When Sr2Fe2O5 (Pbam) is calculated with r²SCAN+rVV10, the density is 5.34 g/cm³, the energy above competing phases is -22 meV/atom and the cohesive energy is 5.55 eV/atom.

When SrFeTeO6 (C2) is calculated with r²SCAN+rVV10, the density is 5.02 g/cm³, the energy above competing phases is -12 meV/atom and the cohesive energy is 4.79 eV/atom.

When Ag7Cd (Fm-3m) is calculated with DFT-r2SCAN, the density is 10.22 g/cm³, the energy above competing phases is 4 meV/atom, the cohesive energy is 2.66 eV/atom and the states at Fermi level is 0.31 per eV per atom.

When Si24Se47S (P1) is calculated with rev-vdW-DF2, the density is 3.68 g/cm³ and the energy above competing phases is 18 meV/atom.

When KAuBr3 (Pm-3m) is calculated with DFT-r2SCAN, the density is 5.18 g/cm³, the energy above competing phases is 62 meV/atom, the cohesive energy is 2.56 eV/atom and the states at Fermi level is 0.18 per eV per atom.

When Ti8C3N (P63mc) is calculated with DFT-r2SCAN, the density is 4.62 g/cm³, the energy above competing phases is 39 meV/atom, the cohesive energy is 6.32 eV/atom and the states at Fermi level is 0.58 per eV per atom.

When NbNiOs (P63/mmc) is calculated with DFT-r2SCAN, the density is 13.60 g/cm³, the energy above competing phases is -62 meV/atom, the cohesive energy is 6.66 eV/atom and the states at Fermi level is 0.42 per eV per atom.

When Zn3Al2SeS5 (R3) is calculated with DFT-r2SCAN, the density is 3.48 g/cm³, the energy above competing phases is 28 meV/atom and the cohesive energy is 3.69 eV/atom.

When Hf2VFeAl2 (Amm2) is calculated with DFT-r2SCAN, the density is 8.77 g/cm³, the energy above competing phases is 54 meV/atom, the cohesive energy is 5.22 eV/atom and the states at Fermi level is 0.69 per eV per atom.

When HgCd3Se4 (P-43m) is calculated with r²SCAN+rVV10, the density is 6.21 g/cm³, the energy above competing phases is 9 meV/atom and the cohesive energy is 2.54 eV/atom.

We ran DFT-r2SCAN on Nb2B5 (C2/c) and found that its density is 6.39 g/cm³, its energy above competing phases is 80 meV/atom, its cohesive energy is 6.86 eV/atom and its states at Fermi level is 0.26 per eV per atom.

We ran DFT-r2SCAN on LiIn2AsTe2 (Cc) (no spin) and found that its density is 4.97 g/cm³ and its cohesive energy is 2.91 eV/atom.